Pt5Se6Te4 (space group P3m1) (at 1.5 GPa) was studied in r2SCAN+D3(BJ), where its volume change equals -2.680 %.